With HSE06, we obtain for Be2CdHgTe4 (space group I-4) a calculated direct gap E_g,dir of 1.994 eV.

With r2SCAN, we obtain for MgHgBeS3 (space group Imm2) (under biaxial strain of -4.5% in the (001) plane) a V/N of 19.7 Å^3/atom.

With HISS, we obtain for Co2Al2PbSi (space group Imma) (on the lattice of Co2Al2SiGe) an average DOS within approximately ±0.4 eV of the Fermi level of 0.332 states/eV per atom.

Calculations on LiTe (space group P-1) with evGW0@r2SCAN yield a calculated bandgap of 1.00 eV.

With PET-OMat-S (machine-learned potential), we obtain for ScPtAu (space group I4mm) a polycrystalline shear modulus in the Voigt-Reuss-Hill approximation of 36.61 GPa, a Young's modulus (Voigt–Reuss–Hill average) of 100.1 GPa, an elastic tensor component C11 of 147.0 GPa, an elastic tensor component C12 of 127.2 GPa, an elastic tensor component C13 of 98.79 GPa and an elastic tensor component C33 of 191.7 GPa.

With r2SCAN, we obtain for Zn4SSe2Te (space group I-42m) (-3% uniaxial strain along [001]) (remark: without LO-TO splitting) a highest-frequency Γ mode without LO–TO splitting of 296 cm-1.

Calculations on ScInC (space group R-3m) (fixed ScInO cell) with PBEsol yield a ρ_0λ along c of 20.62 10⁻¹⁶ Ω m².

Calculations on NiPtF6 (space group R-3) (+0.75% biaxial strain in the (10-10) plane) with PBEsol yield a softest optical mode frequency at q = 0 (negative if unstable) of 145.3 cm-1.

With r2SCAN, we obtain for K2Ag2ThS4 (space group C2/m) (uniaxially strained by -0.8% along [100]) (remark: without LO-TO splitting) a highest-frequency Γ mode without LO–TO splitting of 285 cm-1.

With HISS, we obtain for In4AlP3Sb2 (space group Imm2) (fixed In4AlAs3Sb2 cell) a calculated bandgap of 0.80 eV.

Calculations on RbIn2IBr2 (space group I4/mmm) with HSE06 yield a calculated bandgap of 2.72 eV.

With rVV10, we obtain for SrBi2O4 (space group C2/m) (uniaxially strained by -2% along [001]) a softest optical mode frequency at q = 0 (negative if unstable) of 38.01 cm-1.